AlPt (space group P2₁3), substrate-free layer, 0.73 nm thick, parallel to the (100) plane, 6 atomic layers, both faces Al/Pt-terminated and cut 0.92 Å above the next Al/Pt layer, with 4.2 Cl atoms/nm² adsorbed in an ordered layer on the top face, 300 K, current along the less conductive in-plane <100> axis
functional: PBEsol on rescaled r²SCAN geometries
remark: not checked against measurements
ballistic conductance per unit width at E − EF = -0.2 eV: 3.64 G₀/nm
ballistic conductance per unit width at E − EF = -0.1 eV: 3.48 G₀/nm
ballistic conductance per unit width at E − EF = +0.1 eV: 3.77 G₀/nm
ballistic conductance per unit width at E − EF = +0.2 eV: 3.80 G₀/nm

niobium monophosphide (space group I4₁md), substrate-free layer, 0.67 nm thick, parallel to the (100) plane, 4 atomic layers, with 2.6 Cl atoms/nm² adsorbed in an ordered layer on the top face, 300 K, current along [001]
functional: RPBE on rescaled r²SCAN geometries
remark: not checked against measurements
width-normalized ballistic conductance: 1.97 G₀/nm
area-specific ballistic conductance G_bal/A: 0.226 ×10¹⁵ S/m²
ballistic conductance per unit area relative to bulk: 8.59
relative conductivity σ/σ_bulk (constant-τ approximation, same τ for both): 6.38
ballistic conductance relative to the clean film along the same crystal direction: 0.826

AlSc (space group Pm3̄m), substrate-free layer, 1.86 nm thick, parallel to the (100) plane, 11 atomic layers, both faces Al-terminated, 300 K, current along [011]
functional: PBEsol on rescaled r²SCAN geometries
remark: not checked against measurements
width-normalized ballistic conductance: 10.1 G₀/nm
area-specific ballistic conductance G_bal/A: 0.425 ×10¹⁵ S/m²
ballistic conductance per unit area relative to bulk: 1.12
relative conductivity σ/σ_bulk (constant-τ approximation, same τ for both): 1.03

Al₃Pd₂ (space group P3̄m1), substrate-free layer, 0.8 nm thick, parallel to the (101̄0) plane, 7 atomic layers, both faces Al-terminated, 300 K, current along [0001]
functional: RPBE on rescaled r²SCAN geometries
remark: not checked against measurements
ballistic conductance per unit width at E − EF = -0.2 eV: 3.69 G₀/nm
ballistic conductance per unit width at E − EF = -0.1 eV: 3.53 G₀/nm
ballistic conductance per unit width at E − EF = +0.1 eV: 3.22 G₀/nm
ballistic conductance per unit width at E − EF = +0.2 eV: 3.19 G₀/nm

Cu2Al3 (space group P-3m1), free-standing 0.41 nm thick (11-20) film, 2 atomic layers, 300 K, current along [1-100]
functional: PBEsol on rescaled r²SCAN geometries
remark: not checked against measurements
ballistic conductance per unit width at E − EF = -0.2 eV: 4.18 G₀/nm
ballistic conductance per unit width at E − EF = -0.1 eV: 4.18 G₀/nm
ballistic conductance per unit width at E − EF = +0.1 eV: 4.43 G₀/nm
ballistic conductance per unit width at E − EF = +0.2 eV: 4.08 G₀/nm

gold dialuminide (space group Fm3̄m), substrate-free layer, 1.06 nm thick, parallel to the (110) plane, 5 atomic layers, 300 K, current along [1-10]
functional: PBEsol on rescaled r²SCAN geometries
remark: not checked against measurements
width-normalized ballistic conductance: 9.47 G₀/nm
area-specific ballistic conductance G_bal/A: 0.692 ×10¹⁵ S/m²
ballistic conductance per unit area relative to bulk: 0.965
relative conductivity σ/σ_bulk (constant-τ approximation, same τ for both): 0.751

niobium disilicide (space group P6₂22), substrate-free layer, 1.2 nm thick, parallel to the (101̄0) plane, 17 atomic layers, both faces Si-terminated and cut 0.66 Å above the next Si layer, 300 K, current along [1-210]
functional: DFT (r2SCAN)
remark: not checked against measurements
ballistic conductance per unit width at E − EF = -0.2 eV: 3.33 G₀/nm
ballistic conductance per unit width at E − EF = -0.1 eV: 3.67 G₀/nm
ballistic conductance per unit width at E − EF = +0.1 eV: 3.95 G₀/nm
ballistic conductance per unit width at E − EF = +0.2 eV: 3.94 G₀/nm

columbium (space group Im3̄m), substrate-free layer, 1.82 nm thick, parallel to the (111) plane, 19 atomic layers, 300 K, current along [10-1]
functional: DFT (r2SCAN)
remark: not checked against measurements; magnetic here, unlike the bulk, perhaps spuriously; functionals differ widely on its moments
ballistic conductance per unit width at E − EF = -0.2 eV: 19.0 G₀/nm
ballistic conductance per unit width at E − EF = -0.1 eV: 16.5 G₀/nm
ballistic conductance per unit width at E − EF = +0.1 eV: 13.8 G₀/nm
ballistic conductance per unit width at E − EF = +0.2 eV: 12.5 G₀/nm

tantalum(III) nitride (space group Fm3̄m), substrate-free layer, 0.22 nm thick, parallel to the (100) plane, 1 atomic layer, 300 K, current along [001]
functional: PBEsol on rescaled r²SCAN geometries
remark: not checked against measurements
ballistic conductance per unit width at E − EF = -0.2 eV: 5.23 G₀/nm
ballistic conductance per unit width at E − EF = -0.1 eV: 5.47 G₀/nm
ballistic conductance per unit width at E − EF = +0.1 eV: 5.90 G₀/nm
ballistic conductance per unit width at E − EF = +0.2 eV: 6.06 G₀/nm